Computed values

Formula, Case, Theory, Remark, Result
bilayer of H-WSTe (S-W-Te from the bottom) on H-WSTe (Te-W-S from the bottom) sliding from AbA BcB to AbA CaC stacking, "stacking listed bottom to top, anions in uppercase", r2SCAN+rVV10, not checked against measurements, a (fixed at the monolayer value) 3.350 Å; magnitude of the electrostatic potential step across a lone H-WSTe layer on this lattice 1.459 V; change in the potential step ΔV = V(vacuum above) − V(vacuum below) 153.8 mV; half the magnitude of the change in 2D out-of-plane polarization on switching 0.681 pC/m; interlayer adhesion energy 22.16 meV Å⁻²; interlayer sliding barrier 17.31 meV per unit cell
AbbA BccB → AbbA CaaC sliding of GaSe-type In2SeTe (Se-In-In-Te from the bottom) on GaSe-type In2SeTe (Te-In-In-Se from the bottom), "stacking listed bottom to top, anions in uppercase", LDA, not checked against measurements, a (fixed at the monolayer value) 4.097 Å; change in the potential step ΔV = V(vacuum above) − V(vacuum below) -41.2 mV; half the magnitude of the change in 2D out-of-plane polarization on switching 0.182 pC/m; interlayer sliding barrier 29.51 meV per unit cell; sliding energy barrier per unit area 2.031 meV Å⁻²; peak shear stress between the layers 443 MPa